Task: estimate the RPBE result for a Nb6LiO12(101) slab [P-1].
Answer: RPBE E_ads(N2, molecular) -0.58 eV

Q: What does r2SCAN give for an AuCs2Si(100) slab [I-42m]?
A: The surface energy γ is 0.11 J/m2.